{"formula": "CrPdAs", "sg": "Pnma", "case": "(001) surface, 15.1 Å film", "xc": "GGA-PBEsol", "density of states within about 0.2 eV of the Fermi energy [states/eV per atom]": 0.407, "spin polarisation in the vicinity of the Fermi level [%]": 62.03}